Calculated properties

compound & case & method & remark & E$_{B}$(C 1s) (adsorbate-free surface E$_{vac}$ = 0, calibrated to one experimental line) [eV] \\
\hline
a-HfO$_{2}$ functionalized with OH at 6.7 groups/nm² & C atom (in C4H10O3P; bonded to 2 H and 2 C; one of 2 alike) of reacted BuPO3H2 (split into C4H10O3P (on Hf) and H (on O)), coverage 0.42 per nm² & HSE06 ΔSCF on r2SCAN+rVV10 geometries & its lab check passed, but had no case like this; one small patch, and a learned potential made the glass; other products may be lower & 289.85 \\
α-quartz SiO$_{2}$(10$\bar{1}$0) bearing 7.6 vicinal Si-OH per nm² & C atom (in C5H16NSi, which has no bond to the surface; bonded to 3 H and N; one of 2 alike) of reacted SiMe3(NMe2) (turned into C5H16NSi (with H from the slab, with no bond to the surface)), coverage 0.76 per nm² & PBEsol ΔSCF on r2SCAN+rVV10 geometries & its lab check passed, but had no case like this; other products may be lower & 292.05 \\
bare amorphous Al2O3 & C atom (bonded to 2 H, C and Zn, and to Al of the surface) of intact adsorbed ZnEt2, coverage 0.90 per nm² & r2SCAN ΔSCF on r2SCAN+rVV10 geometries & its lab check passed, but had no case like this; one small patch, and a learned potential made the glass; at best metastable, as a reacted form is lower; a bond of the surface opens & 289.74 \\